Simulation summary

* wurtzite-type GaN with Sc substituting 50% of the cations in c-axis-oriented columns, σ = 0, Ga₂₄Sc₂₄N₄₈ cell, uniform +P → layered hexagonal → −P switching: LDA (remark: the same calculation in r2SCAN+rVV10 missed its lab check; real films switch at far lower fields) Ec,int from the path's maximum slope, forward direction 8.6 MV/cm, backward intrinsic coercive field (maximum-slope estimate from the switching path) 8.6 MV/cm
* gaseous Nb(C8H9S)5 (C8H9S has SMILES Cc1cccc(C)c1[S-]), from the crystal with space group P-1, 2 formula units per primitive cell: r2SCAN on an unrelaxed geometry taken from a crystal energy of the S = 1 state relative to the S = 0 state 160 kJ/mol
* Cr-substituted m-phase ZrO₂ (P21/c) with a Cr cation fraction of 18.8% and a compensating O-vacancy fraction of 4.69%, fully relaxed, single Zr₂₆Cr₆O₆₁ SQS: r2SCAN+rVV10 (remark: not checked against measurements) ε∞ (mean) 5.00
* NiCl₂(101̄4) facet, reaction NiH2* → Ni vacancy + NiH2(g) at a top Ni atom (originally bonded to 5 Cl), surface area of 1.44 nm² per cell: HSE06-D3(BJ)//r2SCAN+rVV10 (remark: not checked against measurements; another spin state is close in energy; includes a rearrangement of the surface) E_des(etch product) 2.87 eV
* interstitial H in amorphous In-Zn oxide (In:Zn = 1:1), charge -1, as a hydroxyl whose O is bonded to Zn at 1.99 Å, Zn at 2.02 Å, Zn at 2.08 Å, with the next O 2.55 Å from H: r2SCAN (remark: a learned potential made the glass; this method's wavenumbers just missed their lab check) ν_O-H (harmonic) 3244 cm⁻¹, oxygen–hydrogen bond length 0.985 Å, Bader charge of H 0.49 e
* reaction TaH2Cp2* → TaH2(Cp)* + (Cp)* on Si-terminated TaSi2(10-12): rev-vdW-DF2 (remark: this method puts whole depositions too far uphill; the surface itself rearranges) reaction energy E_rxn, non-interacting separate adsorbates -0.77 eV
* gas-phase electron-impact dissociative ionization e + Si(SiH₃)Cl₃ → SiCl₃⁺ + SiH₃ + 2e: PBE0-D3(BJ)//ωB97X-D3(BJ) (remark: not checked against measurements) thermochemical onset at 0 K 11.15 eV
* amorphous ternary oxide containing indium and zinc in a mole ratio of 1 to 3, Zn atom (bonded to 4 O; 3.20 Å from the defect) at interstitial H (charge +1; as a hydroxyl; nearest metals Zn at 2.5 Å, In at 2.6 Å, Zn at 2.6 Å, Zn at 2.6 Å and Zn at 2.6 Å): LAK on r2SCAN geometries (remark: such values missed their lab check; a learned potential made the glass; the sign means little, as η is near 1) ⁶⁷Zn C_Q 17.2 MHz
* gaseous MnO2F⁻, quartet, anion of: fluorodioxomanganese: ωB97X-D3(BJ) (remark: a ground state's spin is unsure) ZPVE 0.202 eV
* oxygen-deficient Al-doped rutile TiO₂ (2 Ti-site Al and 1 O vacancy in 8 f.u.), lowest-energy configuration found, (110) film epitaxially strained to SnO₂, space group P1, axes of the ideal rutile cell with a ≤ b: LDA (remark: not checked against measurements; the cell is polar, so this may be a frozen ferroelectric's response; undoped rutile TiO2 comes out much too soft; includes local shifts around the defects) ionic polarization P_ion (nominal charges) 12.0 μC cm⁻²
* non-crystalline InGaZnO₄, In atom (bonded to 5 O; to 6 O without the defect; 2.33 Å from the defect) at an O vacancy (charge +2; the missing O was bonded to 1 In, 2 Ga and 1 Zn; nearest metals In at 2.3 Å, Zn at 2.3 Å, Ga at 2.4 Å, Ga at 2.7 Å and Ga at 2.9 Å): r2SCAN (remark: not checked against measurements; a learned potential made the glass; includes a lasting rearrangement of the glass; without the cell's charged background, about 0.2 eV higher per unit of positive charge; with the core hole its sign may differ) initial-state In 1s core-level binding energy shift relative to the In average in the defect-free film 0.29 eV, initial-state In 1s core-level shift (CLS) from the same atom's binding energy in the pristine structure 0.31 eV
* wet chemical oxidation of the Si-Si bond in silicon (cluster model Si(SiH₃)₂F-SiH₃) by aqueous HO₂⁻, multistep oxidation in 1 M etchant with 3 extra explicit solvent waters: PBE0-D3(BJ)/SMD//B3LYP-D4 (remark: this method missed its lab check; rough, as its top isn't a saddle) Gibbs free energy barrier at 25 °C (largest rise from the reactants or any preceding minimum, including off-path minima) 31.4 kJ mol⁻¹, common logarithm of the transition-state theory (TST) rate per bond per second in 1 molar etchant at 25 °C 7.3
* magnesium and tantalum co-doped zinc blende AlN, 16.7 at.% Mg and 8.33 at.% Ta on the cation sublattice, fully relaxed, single Al₃₆Mg₈Ta₄N₄₈ SQS: r2SCAN+rVV10 ECN of Al 3.9, mean bond distance of Al to its bonded neighbours 1.895 Å, ECN of Ta 3.9, mean bond distance of Ta to its bonded neighbours 1.939 Å, ECN of Mg 3.8, mean bond distance of Mg to its bonded neighbours 2.046 Å
* clean Ru(0001), reaction Hf(NMe2)4 → C8H23HfN4* + H* (by C-H scission; Hf(NMe2)4 = tetrakis(dimethylamido)hafnium) at a full inhibitor layer of CF3COOH (bound by CF3COOH → C2O2F3* + ½ H2; 6.3 per nm²), in-plane cell area 1.57 nm², pressure of the gas 10 Pa: transition-state theory on rev-vdW-DF2//r2SCAN+rVV10 (remark: not checked against measurements; a higher saddle may lie on the way; other bonds change too; the inhibitors move aside, over an unknown barrier; with estimated vibrations) log10 of the backward rate constant (s⁻¹) at 250 °C -1.2, log10 of the reaction probability at 250 °C -35.7
* freestanding (111)-oriented monoclinic ZrO₂ (P21/c) thin film with a thickness of 5 cation layers, surface loading of 3 NH₃ for every 49 Å² of each face: one-shot HSE06 on r2SCAN+rVV10 orbitals and geometries (remark: not checked against measurements; sensitive to the arrangement of H; the k-mesh can miss a band edge) electron affinity from the bulk CBM, averaged over both surfaces -0.06 eV
* gaseous EtC≡CEt, name: 3-hexyne: binary-encounter-Bethe (BEB) theory on Hartree-Fock orbitals with an ωB97M-V threshold (remark: not checked against measurements) electron ionization (EI) cross-section peak energy 74 eV
* amorphous TiO₂ with 4.1 OH groups per square nanometer and the Mo(CO)₅ adsorbate left when Mo(CO)₆ reacts and CO leaves, reaction Mo(CO)5* + H2 → Mo(CO)5(H2) (which leaves the surface), in-plane cell area 1.46 nm², pressure of the gas 10 Pa: transition-state theory on r2SCAN+rVV10 (remark: not checked against measurements; one patch of a glass that a learned potential made) kB T² d ln k/dT for the reaction from the adsorbed state at 250 °C 0.75 eV, log10(ν / s⁻¹) of the reaction out of the adsorbed state at 250 °C 11.4, log10 of the surface reaction rate constant relative to the adsorbed state, k in s⁻¹, T = 250 °C 4.2, log10 of the backward rate constant (s⁻¹) at 250 °C 8.6, Arrhenius-form activation energy for release of the gaseous product from the surface at 250 °C 0.59 eV, base-10 logarithm of the Arrhenius A factor for release of the gaseous product from the surface, in s⁻¹, at 250 °C 18.0
* H_i defect in amorphous In-Ga oxide, cation ratio In:Ga = 1:1, averaged over sites: HSE06 (relaxed in HSE06) + transition-state theory with r2SCAN prefactors (remark: a learned potential made the glass; not checked against measurements; in r2SCAN it would probably ionise first at some sites) log10 k_hop(100 °C) in s⁻¹, minimum-Ea H migration between metal cations, defect charge -1 2.2, log10 k_hop(250 °C) in s⁻¹, minimum-Ea H migration between metal cations, defect charge -1 5.4, log10 k_hop(400 °C) in s⁻¹, minimum-Ea H migration between metal cations, defect charge -1 7.1
* Ge(100) slab with O surface coverage of 12.5 atoms per square nanometre, built from the bare p(2×2) surface with buckled dimers, reaction 1/2 O2(g) → O(surface), surface area of 1.28 nm² per cell: RPBE//r2SCAN+rVV10 (remark: r2SCAN+rVV10 missed its lab check on metals; a rebuilt layer, which a real surface needn't reach) mean reaction energy between zero coverage and this coverage -2.32 eV, mean reaction energy between 9.4 nm⁻² and this coverage -2.16 eV
* α-cristobalite SiO2(101) with 4.9 single silanols per nm², reaction O-Ta(NMe2)4* + H → O-Ta(NMe2)3(NMeCH2)* + H2 (hydrogen abstraction by a radical; following O-H* + Ta(NMe2)5 → O-Ta(NMe2)4* + HNMe2; the grafted Ta is bonded to one O of the surface), 1.63 nm² cell: RPBE//r2SCAN+rVV10 (remark: not checked against measurements) binding energy before reaction (negative if bound) 0.05 eV, ΔE_rxn from the separated reactants to the separated products -0.94 eV, E(adsorbed products) − E(separated reactants), before desorption -0.93 eV, desorption energy E_des (gaseous product) -0.01 eV
* Si–N bond cleavage in Si(NH₂)₃-NHSi(CH₃)₃ (a cluster model of SiCN) by HF₂⁻ in aqueous solution, 1 M etchant, 3 more waters treated explicitly, associative channel: r2SCAN-D4/SMD//B3LYP-D4 (remark: this method missed its lab check; the change with temperature is unreliable; probably overstates the barrier, as another protonated group would leave first; ωB97M-V's Si-N barriers are far below those from measured etch rates) common logarithm of the transition-state theory (TST) rate per bond per second in 1 molar etchant at 80 °C 6.9
* Al(CH3)3 adsorbed on Si(100)-(2×1) with each dimer atom bonded to a single Cl, adsorbed without dissociation, 0.85/nm²: RPBE-D3//r2SCAN+rVV10 (remark: not checked against measurements; counts from the monomer, though the vapour can be largely dimers; at best metastable, as a reacted form is lower in r2SCAN+rVV10) E_ads (negative for stable adsorption) -0.31 eV
* zirconium-doped wurtzite AlN (6.25% of the cation sites) with 2.08% compensating cation vacancies, (0001) film, in-plane biaxial strain 0%, a single quasi-random Al₄₄Zr₃N₄₈ configuration: r2SCAN+rVV10 ECN of Al 4.0, mean bond distance of Al to its bonded neighbours 1.892 Å, ECN of Zr 3.9, mean bond distance of Zr to its bonded neighbours 2.055 Å, ECN of N 3.9, mean bond distance of N to its bonded neighbours 1.898 Å
* zinc-blende ZnS(110) with 1 ML of H₂S (one per surface Zn), one-third dissociated into SH and H, band of the S-H stretch of SH2 bonded to Zn (the 4th highest in wavenumber of 6 such; one mode per cell), in-plane cell area of 1.2 nm²: rev-vdW-DF2 (remark: not checked against measurements) absolute IR intensity A per cell (E-field perpendicular to the surface) 13 km/mol